First-principles data

When NbAlW10 [P-1] is calculated with r2SCAN (remark: without LO-TO splitting), the ω_max(Γ) is 320 1/cm.